formula & symmetry & theory & remark & ΔE$_{mix}$ vs. F$\bar{4}$3m Ni$_4$TiSiO$_8$ and F$\bar{4}$3m Zn$_4$TiSiO$_8$ [meV atom⁻¹] \\
\hline
Zn$_3$NiTiSiO$_8$ & R3m & PBE+U & doubtful: it includes the strain energy of another functional's geometry & 0.244 \\